atomic H on PF3-precovered (3.0 nm⁻²) Al/Rh-terminated RhAl(110), 1.01 nm² cell
functional: rev-vdW-DF2
remark: this method missed its lab check on clean surfaces
energy of formation from H2(g): -0.47 eV
ΔE_ads relative to the clean surface (positive = weaker adsorption): 0.03 eV

thermal atomic layer deposition of Ni2Al3 on the aluminum-terminated (10-11) surface of Ni2Al3 from Ni(N,N'-diisopropylacetamidinate)2 followed by Al(CH3)3, doses: 10 Pa for 2 s then 100 Pa for 10 s, with 5 s purges, iPr-amd: N,N'-diisopropylacetamidinate
functional: a mean-field microkinetic model on rev-vdW-DF2 (worse than guessing on published processes)
remark: this model missed its lab check; the precursor already loosens a ligand as it lands; the model has no sink for the precursor's carbon, so any that stays limits growth; saturation is unsure, as dense layers rebuild the surface; no growth of Ni2Al3, with solid AlN favoured; that may be false, as this functional puts deposition too far uphill
net Al gain per ALD cycle at a substrate temperature of 100 °C: 0.00 atoms/nm²
net Ni gain per ALD cycle at a substrate temperature of 100 °C: 0.00 atoms/nm²

Cu (Fm-3m, #225), Mn_Cu-O_i pair, 108-site supercell, 3.05 Å apart, sharing 3 host neighbours, O beside 6 Cu
functional: PBEsol on rescaled r²SCAN geometries
remark: not checked against measurements
E_b (positive if bound): -0.026 eV

a-In–Ga–Zn–O with cation ratio In:Ga:Zn = 4:1:1, O atom (neighbours In at 2.12 Å (which has 6 O), In at 2.14 Å (5 O), In at 2.17 Å (6 O), In at 2.29 Å (6 O)), defect-free, quenched sample 5, 1 eV broadening, energy scale calibrated to ZnO's measured peak
functional: LAK with a full core hole on r²SCAN geometries
remark: such values missed their lab check; a learned potential made the glass
leading-edge position of the O K-edge XAS at σ_abs = 0.25 Mb: 531.85 eV
intensity-weighted mean energy of the O K-edge absorption (528–548 eV): 538.23 eV
position of the 1st of 3 absorption peaks at the O K edge: 533.7 eV
photon energy of O K-edge absorption peak 2 of 3: 536.3 eV
O K-edge XAS peak energy E_peak (3rd of 3): 538.8 eV